DFT results

Compound	Case	Theory	Te–O(oxo) WBI	Smallest WBI between Te and coordinated OH⁻	Highest WBI among the Te–OH bonds	Tellurium–water Wiberg bond order (WBO)
[TeO(OH)2(H2O)] in water	sawhorse structure, 2S + 1 = 1	ωB97M-V/SMD//B3LYP-D4 with no outer waters	1.16	0.67	0.70	0.10